Simulation summary

- low-density amorphous InGaZnO4 (4.75 g/cm³), O atom (bonded to 1 In and 2 Ga; 2.89 Å from the defect) at an O vacancy holding two H (charge +2; as one H on metal and a hydroxyl; the missing O was bonded to 1 In, 1 Ga and 1 Zn; nearest metals Ga at 1.8 Å, In at 2.1 Å, Zn at 2.6 Å, Ga at 3.1 Å and Zn at 3.8 Å): r²SCAN (remark: not checked against measurements; a learned potential made the glass; without the cell's charged background, about 0.2 eV higher per unit of positive charge; with the core hole its sign may differ) O 1s binding energy shift in the initial-state approximation, relative to the O mean in the pristine film 0.91 eV, O 1s binding energy shift in the initial-state approximation, relative to the same atom without the defect 0.81 eV
- indium zinc oxide (amorphous, 1 In per 3 Zn), O atom (bonded to 3 In and 1 Zn; 3.75 Å from the defect) at an O vacancy (charge 0; the missing O was bonded to 1 In and 3 Zn; nearest metals Zn at 1.7 Å, In at 1.9 Å, Zn at 2.1 Å, Zn at 2.4 Å and Zn at 3.2 Å): r²SCAN (remark: not checked against measurements; a learned potential made the glass; it may ionize in a larger cell; with the core hole its sign may differ) O 1s binding energy shift in the initial-state approximation, relative to the O mean in the pristine film 0.50 eV, O 1s binding energy shift in the initial-state approximation, relative to the same atom without the defect -0.20 eV
- amorphous In-Ga-Zn oxide (In:Ga:Zn = 1:3:2), O atom (bonded to 1 In, 1 Ga and 2 Zn; 3.36 Å from the defect) at an O vacancy holding one H (charge -1; as H on metal; the missing O was bonded to 1 In and 2 Ga; nearest metals Ga at 1.8 Å, Ga at 2.0 Å, Ga at 2.8 Å, In at 3.0 Å and Zn at 3.3 Å): r²SCAN (remark: not checked against measurements; a learned potential made the glass; metals trap two of the electrons, and in HSE06 such forms are almost never as stable as charge +1; includes a lasting rearrangement of the glass; without the cell's charged background, about 0.2 eV higher per unit of positive charge; with the core hole its sign may differ) O 1s binding energy shift in the initial-state approximation, relative to the O mean in the pristine film 0.61 eV, O 1s binding energy shift in the initial-state approximation, relative to the same atom without the defect -0.07 eV
- gallium zinc oxide (amorphous, 5 Ga per 1 Zn), O atom (bonded to 3 Ga; to 2 Ga and 1 Zn without the defect; 2.08 Å from the defect) at an O vacancy (charge +2; the missing O was bonded to 2 Ga and 1 Zn; nearest metals Ga at 2.0 Å, Zn at 2.4 Å, Ga at 2.9 Å, Ga at 3.0 Å and Ga at 3.1 Å): r²SCAN (remark: not checked against measurements; a learned potential made the glass; includes a lasting rearrangement of the glass; without the cell's charged background, about 0.2 eV higher per unit of positive charge; with the core hole its sign may differ) O 1s binding energy shift in the initial-state approximation, relative to the O mean in the pristine film 0.55 eV, O 1s binding energy shift in the initial-state approximation, relative to the same atom without the defect 0.41 eV
- amorphous In-Ga-Zn oxide (In:Ga:Zn = 4:2:3), O atom (bonded to 2 In, 1 Ga and 1 Zn; 3.50 Å from the defect) at an O vacancy (charge +2; the missing O was bonded to 2 In, 1 Ga and 1 Zn; nearest metals Zn at 1.8 Å, Ga at 2.5 Å, In at 2.6 Å, In at 2.7 Å and Zn at 3.5 Å): r²SCAN (remark: not checked against measurements; a learned potential made the glass; the structure isn't a minimum in HSE06; without the cell's charged background, about 0.2 eV higher per unit of positive charge; with the core hole its sign may differ) O 1s binding energy shift in the initial-state approximation, relative to the O mean in the pristine film 0.03 eV, O 1s binding energy shift in the initial-state approximation, relative to the same atom without the defect -0.23 eV
- amorphous In-Ga-Zn oxide (In:Ga:Zn = 1:1:4), O atom (bonded to 1 In and 3 Zn; 2.87 Å from the defect) at interstitial H (charge -1; as a hydroxyl; nearest metals In at 2.5 Å, Zn at 2.7 Å, Zn at 2.7 Å, Zn at 2.7 Å and Zn at 2.7 Å): r²SCAN (remark: not checked against measurements; a learned potential made the glass; metals trap two of the electrons, and in HSE06 such forms are almost never as stable as charge +1; includes a lasting rearrangement of the glass; without the cell's charged background, about 0.2 eV higher per unit of positive charge; with the core hole its sign may differ) O 1s binding energy shift in the initial-state approximation, relative to the O mean in the pristine film -0.31 eV, O 1s binding energy shift in the initial-state approximation, relative to the same atom without the defect -0.18 eV
- amorphous In-Ga-Zn-O (In:Ga:Zn = 2:1:1), O atom (bonded to 3 In and 1 Ga; 3.79 Å from the defect) at an O vacancy holding two H (charge +2; as one H on metal and a hydroxyl; the missing O was bonded to 3 In and 1 Zn; nearest metals Zn at 1.8 Å, In at 2.1 Å, In at 2.4 Å, In at 2.4 Å and Ga at 3.8 Å): r²SCAN (remark: not checked against measurements; a learned potential made the glass; without the cell's charged background, about 0.2 eV higher per unit of positive charge; with the core hole its sign may differ) O 1s binding energy shift in the initial-state approximation, relative to the O mean in the pristine film -0.10 eV, O 1s binding energy shift in the initial-state approximation, relative to the same atom without the defect 0.12 eV
- amorphous In-Ga-Zn-O (In:Ga:Zn = 2:1:2), O atom (neighbours Zn at 1.97 Å (which has 4 O), In at 2.11 Å (6 O), In at 2.22 Å (5 O), In at 2.34 Å (6 O); 2.72 Å from the defect) at an O vacancy holding one H (charge +1; as H on metal; the missing O was bonded to 2 In and 2 Zn; nearest metals Zn at 1.8 Å, Zn at 1.9 Å, In at 2.2 Å, In at 2.6 Å and Ga at 3.4 Å): r²SCAN (remark: not checked against measurements; a learned potential made the glass; without the cell's charged background, about 0.2 eV higher per unit of positive charge; with the core hole its sign may differ) O 1s binding energy shift in the initial-state approximation, relative to the O mean in the pristine film 0.54 eV, O 1s binding energy shift in the initial-state approximation, relative to the same atom without the defect 0.34 eV
- indium zinc oxide (amorphous, 1 In per 1 Zn), O atom (bonded to 4 In; 3.58 Å from the defect) at an O vacancy holding one H (charge -1; as H on metal; the missing O was bonded to 4 In; nearest metals In at 1.9 Å, In at 2.1 Å, In at 2.3 Å, In at 2.6 Å and Zn at 3.1 Å): r²SCAN (remark: not checked against measurements; a learned potential made the glass; it may ionize in a larger cell; metals trap two of the electrons, and in HSE06 such forms are almost never as stable as charge +1; without the cell's charged background, about 0.2 eV higher per unit of positive charge; with the core hole its sign may differ) O 1s binding energy shift in the initial-state approximation, relative to the O mean in the pristine film -0.23 eV, O 1s binding energy shift in the initial-state approximation, relative to the same atom without the defect 0.03 eV
- amorphous In-Ga-Zn oxide (In:Ga:Zn = 1:3:6), O atom (bonded to 1 In and 3 Zn; 3.62 Å from the defect) at interstitial H (charge -1; as a hydroxyl; nearest metals Zn at 2.4 Å, Zn at 2.4 Å, Zn at 2.6 Å, Zn at 2.7 Å and In at 2.7 Å): r²SCAN (remark: not checked against measurements; a learned potential made the glass; it may ionize in a larger cell; metals trap two of the electrons, and in HSE06 such forms are almost never as stable as charge +1; without the cell's charged background, about 0.2 eV higher per unit of positive charge; with the core hole its sign may differ) O 1s binding energy shift in the initial-state approximation, relative to the O mean in the pristine film 0.03 eV, O 1s binding energy shift in the initial-state approximation, relative to the same atom without the defect -0.44 eV
- indium gallium oxide (amorphous, 1 In per 2 Ga), O atom (bonded to 2 In and 1 Ga; 2.69 Å from the defect) at an O vacancy holding one H (charge +1; as H on metal; the missing O was bonded to 2 In and 1 Ga; nearest metals Ga at 1.9 Å, In at 2.2 Å, In at 2.4 Å, Ga at 3.0 Å and Ga at 3.4 Å): r²SCAN (remark: not checked against measurements; a learned potential made the glass; without the cell's charged background, about 0.2 eV higher per unit of positive charge; with the core hole its sign may differ) O 1s binding energy shift in the initial-state approximation, relative to the O mean in the pristine film 0.32 eV, O 1s binding energy shift in the initial-state approximation, relative to the same atom without the defect 0.20 eV
- amorphous In-Ga-Zn-O (In:Ga:Zn = 5:1:3), O atom (bonded to 4 In; 2.54 Å from the defect) at an O vacancy (charge +2; the missing O was bonded to 3 In and 1 Zn; nearest metals In at 2.3 Å, In at 2.3 Å, Zn at 2.6 Å, In at 2.6 Å and In at 3.7 Å): r²SCAN (remark: not checked against measurements; a learned potential made the glass; without the cell's charged background, about 0.2 eV higher per unit of positive charge; with the core hole its sign may differ) O 1s binding energy shift in the initial-state approximation, relative to the O mean in the pristine film 0.36 eV, O 1s binding energy shift in the initial-state approximation, relative to the same atom without the defect 0.57 eV